At the r2SCAN-D4//ωB97X-D3(BJ) level, the gas-phase dissociative ionization e⁻ + C3F8 → i-C3F7 + F⁺ + 2 e⁻ (parent molecule: octafluoropropane) shows a thermodynamic threshold (T = 0 K) of 22.35 eV.